First-principles data

Within DFT-LDA, ScBi3Se6 [P21/m] (remark: doubtful: it includes the strain energy of another functional's geometry) is found to have an E_f of -0.68 eV/atom.
Al1 Fe9 Ga2 [No. 164] was studied in GGA-PBEsol, where its E_f equals -0.15 eV/atom.
Ta2Co [I4/mcm] was studied in HSE, where its E_f equals -0.05 eV/atom.
Within DFT-LDA, Ca4MgIn3 [R-3m] (remark: doubtful: it includes the strain energy of another functional's geometry) is found to have an E_f of -0.48 eV/atom.